With HSE06, we obtain for the Mg–Ti complex (MgHf–TiHf) in HfO₂ (space group Pca2₁, no. 29) (charge -1, spin 1/2, about C1 symmetry, nucleus: Mg with 7 O at 2.08 to 2.46 Å, part of the defect, 2.08 Å from the atom with the most spin) (remark: this charge is never the stable one; the electron may be partly the host's own) a quadrupole coupling eQVzz/h of ²⁵Mg of 9.35 MHz, a field-gradient asymmetry η of 0.38, a net spin on the atom (in its Voronoi cell) of -0.005 electrons, a net s spin on the atom (in its PAW sphere) of -0.001 electrons and a net p spin on the atom (in its PAW sphere) of -0.001 electrons.
Calculations on one impact of a neutral 50 eV Ar atom on low-quartz SiO₂(0001) with 9.7 geminal silanols per square nanometre, in which 9.7 OH per square nanometre have been exchanged for Cl (normal incidence at 0 K, aimed 0.1 Å off the highest Si, the path missing an Cl 1.5 Å above the top by 1.31 Å and a top-level Si by 0.10 Å, z measured downward from the host's highest atom, negative above it) with r2SCAN molecular dynamics (remark: one trajectory, not a mean) yield a depth of the projectile (at 0.8 fs) of -4.94 Å, a depth of the projectile (at 5 fs) of -4.29 Å, a depth of the projectile (at 9.2 fs) of -3.65 Å, a depth of the projectile (at 13.4 fs) of -3.01 Å, a depth of the projectile (at 17.8 fs) of -2.40 Å and a depth of the projectile (at 23.7 fs) of -1.73 Å.